MnCoTl2O6 in R3 by r²SCAN+U → computed E_g (direct) 1.26 eV, computed band gap with SOC 0.76 eV